First-principles data

r2SCAN+rVV10 predicts that a surface O atom (bonded to H and 2 Al, and to Zr of the adsorbate; donating 2 H bonds to O; level with the adsorbate-free surface's top heavy atom) beside the adsorbed product of the step O-H* + Zr(NEtMe)4 → O-Zr(NEtMe)3* + HNEtMe on hydroxylated α-Al2O3(0001), with 15.3 bridging OH per nm² (coverage 0.73 per nm²) (remark: the product may have lower forms) has a d_O-H of 0.98 Å, a shortest O–Al bond length of 1.84 Å, a largest bond length d(O–Al) of 2.03 Å, an O(surface)-Zr(adsorbate) bond distance of 2.45 Å and a r(H···O) of the shortest donated H-bond of 2.04 Å.